Simulation summary

NiAs-type CrTe in P63/mmc, Br substituting for Te, 8.33% Br by HSEsol → net spin magnetization integrated over the cell 49 Bohr magnetons, largest single-site spin moment (m_max) 4.064 Bohr magnetons